{"formula": "H3O⁺-assisted hydrolysis of Ge(OH)3–OGe(OH)3 (a cluster mimicking GeO2) at the Ge–O bond in water", "case": "1 additional explicit water molecule(s), etchant 1 mol/L, associative pathway", "xc": "ωB97M-V/SMD//B3LYP-D4", "remark": "this method missed its lab check; with so few waters the barrier may be far off", "Gibbs energy barrier at 25 °C (largest rise from the reactants or any minimum reached first) [kJ/mol]": 50.5, "log10 of the Eyring rate per bond in s⁻¹ (25 °C, 1 mol/L of etchant)": 3.9, "log10 of the second-order Eyring rate constant per bond in L mol⁻¹ s⁻¹ (25 °C, dilute limit)": 3.9}
{"formula": "cleavage of the Si–O bond by HF in water for the Si(OH)2F-OSi(OH)3 cluster model of SiO2", "case": "4 additional explicit water molecules, 1 M etchant, associative mechanism", "xc": "LC-ωPBE-D3(BJ)/SMD//B3LYP-D4", "remark": "this method missed its lab check", "Gibbs energy barrier at 25 °C (largest rise from the reactants or any minimum reached first) [kJ/mol]": 47.4, "log10 of the Eyring rate per bond in s⁻¹ (25 °C, 1 mol/L of etchant)": 4.5}
{"formula": "aqueous ScF2(H2O)-OSc(OH)2(H2O) + H2O2 reaction (Sc–O cleaved, etchant O–O bond preserved, Sc2O3 cluster model)", "case": "with 3 more explicit water molecules and 1 mol dm⁻³ etchant, entering group attaches to the metal first, not the most favourable route found", "xc": "LC-ωPBE-D3(BJ)/SMD//B3LYP-D4", "remark": "this method missed its lab check; the metal has fewer neighbors than in many solids, so may react far more easily than its film; the metal may hold too few waters; ωB97M-V's barriers on metals are below measured ones; forms with a further bridge, which can be much lower, were left out", "Gibbs energy barrier at 25 °C (largest rise from the reactants or any minimum reached first) [kJ/mol]": 46.1}
{"formula": "breaking of the Ti-O bond in a cluster model of TiO2, Ti(OH)3-OTi(OH)3, on reaction with Cl⁻ in the aqueous phase", "case": "3 additional explicit water molecules, 1 M etchant, pathway in which the metal first binds the incoming group", "xc": "ωB97M-V/SMD//B3LYP-D4", "remark": "this method missed its lab check; the metal has fewer neighbors than in many solids, so may react far more easily than its film; the metal may hold too few waters; ωB97M-V's barriers on metals are below measured ones; forms with a further bridge, which can be much lower, were left out", "Gibbs energy barrier at 25 °C (largest rise from the reactants or any minimum reached first) [kJ/mol]": 48.3, "log10 of the Eyring rate per bond in s⁻¹ (25 °C, 1 mol/L of etchant)": 4.3}
{"formula": "the aqueous oxidation of the Si-H bond of Si(OSiH3)2(SiH3)-H (a cluster model of silicon's native oxide) by H2O2 with F⁻", "case": "3 further explicit waters, etchant at 1 mol/L, its parts already together, multistep oxidation", "xc": "LC-ωPBE-D3(BJ)/SMD//B3LYP-D4", "remark": "this method missed its lab check", "Gibbs energy barrier at 25 °C (largest rise from the reactants or any minimum reached first) [kJ/mol]": 108.5, "log10 of the Eyring rate per bond in s⁻¹ (25 °C, 1 mol/L of preassociated etchant)": -6.2}
{"formula": "Si-Ge bond breaking by HF2⁻(aq) in SiGe modeled as a Si(GeH3)(OH)2-GeH3 cluster", "case": "1 additional explicit water molecule(s), etchant 1 mol/L, associative pathway", "xc": "LC-ωPBE-D3(BJ)/SMD//B3LYP-D4", "remark": "this method missed its lab check; with so few waters the barrier may be far off; ωB97M-V's barriers for Ge and SiGe are far above those from measured etch rates", "Gibbs energy barrier at 25 °C (largest rise from the reactants or any minimum reached first) [kJ/mol]": 64.2, "log10 of the Eyring rate per bond in s⁻¹ (25 °C, 1 mol/L of etchant)": 1.5}
{"formula": "Si-Cl scission by HF2⁻ (aq., SiH(SiH3)2-Cl cluster for post-halogen-etch Si)", "case": "3 additional explicit water molecules, 1 M etchant, associative mechanism", "xc": "r2SCAN-D4/SMD//B3LYP-D4", "remark": "this method missed its lab check; rough, as its top isn't a saddle", "Gibbs energy barrier at 25 °C (largest rise from the reactants or any minimum reached first) [kJ/mol]": 26.9, "log10 of the Eyring rate per bond in s⁻¹ (25 °C, 1 mol/L of etchant)": 8.1}
{"formula": "aqueous cleavage of the Si-H bond of SiH2(NH2)-H (a cluster model of hydrogen-rich nitride or polysilazane) by F⁻", "case": "3 additional explicit water molecules, 1 M etchant, associative mechanism", "xc": "ωB97M-V/C-PCM//B3LYP-D4", "remark": "this method missed its lab check", "Gibbs energy barrier at 25 °C (largest rise from the reactants or any minimum reached first) [kJ/mol]": 62.6, "log10 of the Eyring rate per bond in s⁻¹ (25 °C, 1 mol/L of etchant)": 1.8}
{"formula": "Si(NHSiH3)(OH)2-NHSiH3 + HO2⁻ (O-O intact) in aqueous solution, Si-N bond cleavage (silicon nitride cluster model)", "case": "3 additional explicit water molecules, 1 M etchant, associative mechanism", "xc": "r2SCAN-D4/SMD//B3LYP-D4", "remark": "this method missed its lab check; ωB97M-V's Si-N barriers are far below those from measured etch rates", "Gibbs energy barrier at 25 °C (largest rise from the reactants or any minimum reached first) [kJ/mol]": 53.9, "log10 of the Eyring rate per bond in s⁻¹ (25 °C, 1 mol/L of etchant)": 3.4}
{"formula": "the aqueous cleavage of the In-P bond of In(OH)2(H2O)-PH2 (a cluster model of InP) by OH⁻", "case": "6 further explicit waters, etchant at 1 mol/L, hydrolysis", "xc": "r2SCAN-D4/SMD//B3LYP-D4", "remark": "this method missed its lab check; the metal has fewer neighbors than in many solids, so may react far more easily than its film; the metal may hold too few waters; ωB97M-V's barriers on metals are below measured ones", "Gibbs energy barrier at 25 °C (largest rise from the reactants or any minimum reached first) [kJ/mol]": 97.8, "log10 of the Eyring rate per bond in s⁻¹ (25 °C, 1 mol/L of etchant)": -4.3}
{"formula": "the aqueous cleavage of the Si-Si bond of Si(SiH3)(OH)2-SiH3 (a cluster model of silicon) by HF2⁻", "case": "no further explicit waters, etchant at 1 mol/L, associative path", "xc": "LC-ωPBE-D3(BJ)/SMD//B3LYP-D4", "remark": "this method missed its lab check; with so few waters the barrier may be far off", "Gibbs energy barrier at 25 °C (largest rise from the reactants or any minimum reached first) [kJ/mol]": 56.5, "log10 of the Eyring rate per bond in s⁻¹ (25 °C, 1 mol/L of etchant)": 2.9}
{"formula": "hydrolytic cleavage of the Si–N bond of SiF2-NH in the cyclic silicon nitride cluster SiF2NH(SiH2NH)3 by aqueous acid (H3O⁺)", "case": "3 additional explicit water molecules, 1 M etchant, associative mechanism", "xc": "ωB97M-V/C-PCM//B3LYP-D4", "remark": "this method missed its lab check; ωB97M-V's Si-N barriers are far below those from measured etch rates", "Gibbs energy barrier at 25 °C (largest rise from the reactants or any minimum reached first) [kJ/mol]": 48.1, "log10 of the Eyring rate per bond in s⁻¹ (25 °C, 1 mol/L of etchant)": 4.4}
{"formula": "aqueous cleavage of the Ti-N bond of Ti(NH2)3-NHTi(NH2)3 (a cluster model of a nitrogen-rich nitride of Ti) by HF2⁻", "case": "with 3 more explicit water molecules and 1 mol dm⁻³ etchant, entering group attaches to the metal first, not the most favourable route found", "xc": "PBE0-D3(BJ)/SMD//B3LYP-D4", "remark": "this method missed its lab check; the metal has fewer neighbors than in many solids, so may react far more easily than its film; the metal may hold too few waters; ωB97M-V's barriers on metals are below measured ones; forms with a further bridge, which can be much lower, were left out", "Gibbs energy barrier at 25 °C (largest rise from the reactants or any minimum reached first) [kJ/mol]": 55.0}
{"formula": "the aqueous cleavage of the Ge-Ge bond of Ge(OH)-Ge at a corner of a ten-atom cage cut from germanium and capped with H, as on a (111) face (a cluster model of germanium) by HF2⁻", "case": "3 further explicit waters, etchant at 1 mol/L, associative path", "xc": "LC-ωPBE-D3(BJ)/SMD//B3LYP-D4", "remark": "this method missed its lab check; ωB97M-V's barriers for Ge and SiGe are far above those from measured etch rates", "Gibbs energy barrier at 25 °C (largest rise from the reactants or any minimum reached first) [kJ/mol]": 158.2, "log10 of the Eyring rate per bond in s⁻¹ (25 °C, 1 mol/L of etchant)": -14.9}
{"formula": "Ga-P bond oxidation in an aqueous medium with H2O2 as the oxidizing agent (GaP represented by a GaCl2(H2O)-PH2 cluster)", "case": "3 extra explicit H2O, [etchant] = 1 M, multistep oxidation pathway", "xc": "ωB97M-V/C-PCM//B3LYP-D4", "remark": "this method missed its lab check; B3LYP-D4 and ωB97M-V disagree, so the saddle may be misplaced; probably too high, as this functional overestimates saddles with a long O-O bond; the metal has fewer neighbors than in many solids, so may react far more easily than its film; the metal may hold too few waters; ωB97M-V's barriers on metals are below measured ones", "Gibbs energy barrier at 25 °C (largest rise from the reactants or any minimum reached first) [kJ/mol]": 88.9, "log10 of the Eyring rate per bond in s⁻¹ (25 °C, 1 mol/L of etchant)": -2.8}
{"formula": "Ge-Ge bond of the germanium cluster model GeH(OH)2-GeH3 undergoing oxidation by H2O2 plus HCl in aqueous solution", "case": "3 extra explicit H2O, preassociated etchant at 1 mol/L, multistep oxidation", "xc": "ωB97M-V/SMD//B3LYP-D4", "remark": "this method missed its lab check; B3LYP-D4 and ωB97M-V disagree, so the saddle may be misplaced; probably too high, as this functional overestimates saddles with a long O-O bond; ωB97M-V's barriers for Ge and SiGe are far above those from measured etch rates", "Gibbs energy barrier at 25 °C (largest rise from the reactants or any minimum reached first) [kJ/mol]": 141.0, "log10 of the Eyring rate per bond in s⁻¹ (25 °C, 1 mol/L of preassociated etchant)": -11.9}
{"formula": "oxidation of a model Si(100) site by ClO⁻ in water (Si-Si bond of SiH2-Si, edge of a Si10 cage with H caps)", "case": "3 extra explicit H2O, [etchant] = 1 M, multistep oxidation pathway", "xc": "PBE0-D3(BJ)/SMD//B3LYP-D4", "remark": "this method missed its lab check; only the oxidant's O transfer was searched, and its Cl transfer may be much faster", "Gibbs energy barrier at 25 °C (largest rise from the reactants or any minimum reached first) [kJ/mol]": 52.8, "log10 of the Eyring rate per bond in s⁻¹ (25 °C, 1 mol/L of etchant)": 3.6}
{"formula": "aqueous cleavage of the Si-O bond of Si(CH3)2-O in the ring Si(CH3)2O(SiH2O)3 (a cluster model of a low-k organosilicate) by OH⁻", "case": "3 additional explicit water molecules, 1 M etchant, associative mechanism", "xc": "PBE0-D3(BJ)/SMD//B3LYP-D4", "remark": "this method missed its lab check", "Gibbs energy barrier at 25 °C (largest rise from the reactants or any minimum reached first) [kJ/mol]": 73.7, "log10 of the Eyring rate per bond in s⁻¹ (25 °C, 1 mol/L of etchant)": -0.1}
{"formula": "Si–Si scission by HF2⁻(aq) at SiH-Si in the Si(100) cluster model (dimer backbond, H-terminated Si9 cage)", "case": "3 additional explicit H₂O, etchant at 1 mol L⁻¹, alternative pathway (associative) rather than the lowest found", "xc": "ωB97M-V/C-PCM//B3LYP-D4", "remark": "this method missed its lab check; rough, as a constrained structure stands in for a saddle", "Gibbs energy barrier at 25 °C (largest rise from the reactants or any minimum reached first) [kJ/mol]": 110.9}
{"formula": "Si-N bond-breaking reaction in wet etching of silicon nitride by aqueous H3PO4 plus H3O⁺ (cluster model Si(NHSiH3)(NH2)2-NHSiH3)", "case": "3 extra explicit H2O, [preassociated etchant] = 1 M, associative mechanism", "xc": "ωB97M-V/C-PCM//B3LYP-D4", "remark": "this method missed its lab check; probably overstates the barrier, as another protonated group would leave first; ωB97M-V's Si-N barriers are far below those from measured etch rates", "Gibbs energy barrier at 25 °C (largest rise from the reactants or any minimum reached first) [kJ/mol]": 47.2, "log10 of the Eyring rate per bond in s⁻¹ (25 °C, 1 mol/L of preassociated etchant)": 4.5}
{"formula": "H3PO4-induced Y–O bond scission in Y(OH)2(H2O)-OSi(OH)3 (a cluster representing yttrium silicate) in water", "case": "3 additional explicit water molecules, 1 M etchant, pathway in which the metal first binds the incoming group", "xc": "ωB97M-V/SMD//B3LYP-D4", "remark": "this method missed its lab check; the metal has fewer neighbors than in many solids, so may react far more easily than its film; the metal may hold too few waters; ωB97M-V's barriers on metals are below measured ones; forms with a further bridge, which can be much lower, were left out", "Gibbs energy barrier at 25 °C (largest rise from the reactants or any minimum reached first) [kJ/mol]": 42.9, "log10 of the Eyring rate per bond in s⁻¹ (25 °C, 1 mol/L of etchant)": 5.3}
{"formula": "oxidation of the Si–H bond in the silicon cluster model SiH(SiH3)2–H by aqueous H2O2", "case": "1 further explicit water, etchant at 1 mol/L, an alternative to the lowest path found, one-step oxidation", "xc": "ωB97M-V/C-PCM//B3LYP-D4", "remark": "this method missed its lab check", "Gibbs energy barrier at 25 °C (largest rise from the reactants or any minimum reached first) [kJ/mol]": 165.6}
{"formula": "Si–H bond-breaking reaction of the model silicon cluster Si(SiH3)3-H with water in the aqueous phase", "case": "alternative associative route rather than the lowest found, in neat water with 6 additional explicit waters", "xc": "LC-ωPBE-D3(BJ)/SMD//B3LYP-D4", "remark": "this method missed its lab check", "Gibbs energy barrier at 25 °C (largest rise from the reactants or any minimum reached first) [kJ/mol]": 144.9}
{"formula": "the aqueous cleavage of the Si-N bond of Si(NHSiH3)(OH)2-NHSiH3 (a cluster model of silicon nitride) by HF with H3O⁺", "case": "3 further explicit waters, etchant at 1 mol/L, its parts already together, an alternative to the lowest path found, associative path", "xc": "ωB97M-V/C-PCM//B3LYP-D4", "remark": "this method missed its lab check; rough, as a constrained structure stands in for a saddle; ωB97M-V's Si-N barriers are far below those from measured etch rates", "Gibbs energy barrier at 25 °C (largest rise from the reactants or any minimum reached first) [kJ/mol]": 34.7}
{"formula": "Si-Ge bond oxidation in an aqueous medium with Cl2 as the oxidizing agent (SiGe represented by a SiH2(GeH3)-GeH3 cluster)", "case": "oxidation by a one-step mechanism, 1 mol dm⁻³ etchant, 3 explicit water molecules added", "xc": "r2SCAN-D4/SMD//B3LYP-D4", "remark": "this method missed its lab check; ωB97M-V's barriers for Ge and SiGe are far above those from measured etch rates", "Gibbs energy barrier at 25 °C (largest rise from the reactants or any minimum reached first) [kJ/mol]": 68.4, "log10 of the Eyring rate per bond in s⁻¹ (25 °C, 1 mol/L of etchant)": 0.8}
{"formula": "Ti-N bond rupture in aqueous solution for the cluster Ti(OH)3-NH2 (model of the oxidized Ti nitride surface) attacked by HO2⁻ with its O-O bond left intact", "case": "3 additional explicit water molecules, 1 M etchant, pathway in which the metal first binds the incoming group", "xc": "LC-ωPBE-D3(BJ)/SMD//B3LYP-D4", "remark": "this method missed its lab check; the metal has fewer neighbors than in many solids, so may react far more easily than its film; the metal may hold too few waters; ωB97M-V's barriers on metals are below measured ones", "Gibbs energy barrier at 25 °C (largest rise from the reactants or any minimum reached first) [kJ/mol]": 24.1, "log10 of the Eyring rate per bond in s⁻¹ (25 °C, 1 mol/L of etchant)": 8.6}
{"formula": "Si–Si bond scission by OH⁻ in water for the silicon model cluster SiH(SiH3)2–SiH3", "case": "6 additional explicit water molecules, 1 M etchant, associative mechanism", "xc": "ωB97M-V/C-PCM//B3LYP-D4", "remark": "this method missed its lab check", "Gibbs energy barrier at 25 °C (largest rise from the reactants or any minimum reached first) [kJ/mol]": 63.0, "log10 of the Eyring rate per bond in s⁻¹ (25 °C, 1 mol/L of etchant)": 1.8}
{"formula": "aqueous Si(OSiH3)(OH)2-OH + H3PO4 + H3O⁺ reaction (Si–O cleavage, SiO2 cluster model)", "case": "3 extra explicit H2O, [preassociated etchant] = 1 M, associative mechanism", "xc": "ωB97M-V/SMD//B3LYP-D4", "remark": "this method missed its lab check", "Gibbs energy barrier at 25 °C (largest rise from the reactants or any minimum reached first) [kJ/mol]": 67.7, "log10 of the Eyring rate per bond in s⁻¹ (25 °C, 1 mol/L of preassociated etchant)": 0.9}
{"formula": "the aqueous cleavage of the Si-P bond of Si(OH)3-PH2 (a cluster model of phosphorus-doped silicon) by F⁻", "case": "3 further explicit waters, etchant at 1 mol/L, associative path", "xc": "r2SCAN-D4/SMD//B3LYP-D4", "remark": "this method missed its lab check", "Gibbs energy barrier at 25 °C (largest rise from the reactants or any minimum reached first) [kJ/mol]": 32.9, "log10 of the Eyring rate per bond in s⁻¹ (25 °C, 1 mol/L of etchant)": 7.0}
{"formula": "hydrolysis of the Si–Ge bond in the SiGe cluster model Si(OH)3-Ge(GeH3)3 by H2O in aqueous solution", "case": "model with 3 extra explicit waters, reacting associatively in pure water", "xc": "LC-ωPBE-D3(BJ)/SMD//B3LYP-D4", "remark": "this method missed its lab check; ωB97M-V's barriers for Ge and SiGe are far above those from measured etch rates", "Gibbs energy barrier at 25 °C (largest rise from the reactants or any minimum reached first) [kJ/mol]": 85.1, "log10 of the Eyring rate per bond in s⁻¹ (25 °C, in pure water)": -2.1}
{"formula": "the aqueous oxidation of the Si-C bond of Si(OH)2F-CH2SiH3 (a cluster model of SiC or SiCO) by peracetic acid", "case": "3 further explicit waters, etchant at 1 mol/L, an alternative to the lowest path found, multistep oxidation", "xc": "ωB97M-V/SMD//B3LYP-D4", "remark": "this method missed its lab check; probably too high, as this functional overestimates saddles with a long O-O bond", "Gibbs energy barrier at 25 °C (largest rise from the reactants or any minimum reached first) [kJ/mol]": 155.7}
{"formula": "hydrolysis of the Si–Ge bond in the SiGe cluster model Si(GeH3)(OH)F-GeH3 by H2O in aqueous solution", "case": "model with 3 extra explicit waters, reacting associatively in pure water", "xc": "LC-ωPBE-D3(BJ)/SMD//B3LYP-D4", "remark": "this method missed its lab check; ωB97M-V's barriers for Ge and SiGe are far above those from measured etch rates", "Gibbs energy barrier at 25 °C (largest rise from the reactants or any minimum reached first) [kJ/mol]": 84.4, "log10 of the Eyring rate per bond in s⁻¹ (25 °C, in pure water)": -2.0}